First-principles data

[r²SCAN+rVV10] monoclinic La6BiSb3As2 [C2/m, #12]: band center ε_6p − E_F of occupied Bi states = -1.57 eV, Sb 5s electron count per atom (filled states) = 1.5, band center ε_5s − E_F of occupied Sb states = -8.40 eV, Sb 5p electron count per atom (filled states) = 3.8, band center ε_5p − E_F of occupied Sb states = -1.58 eV, As 4s electron count per atom (filled states) = 1.5
[r²SCAN+rVV10] monoclinic La4SiSeS2 [P2/m, #10]: band center ε_4p − E_F of occupied Se states = -4.11 eV, S 3p electron count per atom (filled states) = 4.6, band center ε_3p − E_F of occupied S states = -4.37 eV
[r²SCAN+rVV10] rhombohedral La8PdAs3Te4 [R-3m, #166]: band center ε_4s − E_F of occupied As states = -10.51 eV, As 4p electron count per atom (filled states) = 3.8, band center ε_4p − E_F of occupied As states = -2.52 eV, Te 5s electron count per atom (filled states) = 1.6, band center ε_5s − E_F of occupied Te states = -11.86 eV, Te 5p electron count per atom (filled states) = 4.4
[r²SCAN+rVV10] orthorhombic CsTlAgCl4 [Cmcm, #63]: band center ε_4d − E_F of occupied Ag states = -3.53 eV, Cl 3p electron count per atom (filled states) = 5.5, band center ε_3p − E_F of occupied Cl states = -2.21 eV
[r²SCAN+rVV10] La4BiSe2S [Imma]: band center ε_6p − E_F of occupied Bi states = -2.38 eV, Se 4p electron count per atom (filled states) = 4.5, band center ε_4p − E_F of occupied Se states = -4.35 eV, S 3p electron count per atom (filled states) = 4.6, band center ε_3p − E_F of occupied S states = -4.52 eV
[DFT (r2SCAN)] La5Cu19P12 [P-62m]: band center ε_3p − E_F of occupied P states = -4.00 eV
[r²SCAN+rVV10] monoclinic GaZr2Te4 [P2/m, #10]: band center ε_5s − E_F of occupied Te states = -11.56 eV, Te 5p electron count per atom (filled states) = 4.4, band center ε_5p − E_F of occupied Te states = -3.13 eV
[DFT (r2SCAN)] tetragonal U2CuSb4 [P-4m2, #115]: band center ε_5s − E_F of occupied Sb states = -9.42 eV, Sb 5p electron count per atom (filled states) = 3.4, band center ε_5p − E_F of occupied Sb states = -2.83 eV
[r²SCAN+rVV10] monoclinic In2USnTe4 [P2/m, #10]: band center ε_5p − E_F of occupied Te states = -2.76 eV
[r²SCAN+rVV10] monoclinic CuSbSe2 [Pm, #6]: band center ε_4p − E_F of occupied Se states = -3.45 eV
[r²SCAN+rVV10] monoclinic Rb2Cu2ZrSe4 [C2/m, #12]: band center ε_4p − E_F of occupied Se states = -3.55 eV
[r²SCAN+rVV10] monoclinic Y6CTe3Se2 [C2/m, #12]: band center ε_5p − E_F of occupied Te states = -3.98 eV, Se 4p electron count per atom (filled states) = 4.6, band center ε_4p − E_F of occupied Se states = -5.07 eV